Calculated properties

At the HSE06 hybrid DFT level, a Zn<sub>Sn</sub> center in rutile tin dioxide (charge +1, spin 3/2, about Cs symmetry, nucleus: Sn with 6 O at 2.01 to 2.15 Å, 2.15 Å from the atom with the most spin, mean of 2 alike) (remark: a lower, rearranged state exists; the isotropic part lacks core polarization) shows an A(¹¹⁹Sn) principal value (smallest in magnitude) of 48.3 MHz, a ¹¹⁹Sn hyperfine A-tensor eigenvalue with the second-largest absolute value of 49.5 MHz and a tin-119 hyperfine tensor eigenvalue with the largest absolute value of 54.4 MHz.